substitutional Sb on the Ni site 4.4 Å below the Ni-terminated δ-Ni2Si(100) surface, c > a > b cell setting by rev-vdW-DF2 (remark: run without spin, though it may be magnetic) → Sb height above the topmost atoms of the clean surface -4.19 Å, shift of Sb from its lattice site 0.23 Å, Sb–Ni nearest-neighbour distance 2.53 Å, Sb–Si nearest-neighbour distance 2.65 Å, net Bader charge of Sb 0.33 e, maximal displacement magnitude among host atoms 0.60 Å
one Sb atom replacing one Si atom 2.5 Å under the Si-terminated (112) face of WSi2 in its tetragonal form by rev-vdW-DF2 (remark: metastable, as a structure with a displaced host atom lies lower) → Sb height above the topmost atoms of the clean surface -2.41 Å, shift of Sb from its lattice site 0.12 Å, Sb–W nearest-neighbour distance 2.66 Å, Sb–Si nearest-neighbour distance 2.70 Å, net Bader charge of Sb 0.04 e, maximal displacement magnitude among host atoms 0.52 Å
Co(0001) (FM state) with Sb on one Co site 1.9 Å deep by rev-vdW-DF2 → Sb height above the topmost atoms of the clean surface -1.89 Å, shift of Sb from its lattice site 0.05 Å, Sb–Co nearest-neighbour distance 2.54 Å, net Bader charge of Sb 0.30 e, change in the slab's magnetic moment -3.4 μB, maximal displacement magnitude among host atoms 0.20 Å
Sb in place of one Si atom 4.2 Å below the Si-terminated TaSi2(10-12) surface by rev-vdW-DF2 → Sb height above the topmost atoms of the clean surface -4.09 Å, shift of Sb from its lattice site 0.07 Å, Sb–Ta nearest-neighbour distance 2.70 Å, Sb–Si nearest-neighbour distance 2.71 Å, net Bader charge of Sb -0.35 e, maximal displacement magnitude among host atoms 0.18 Å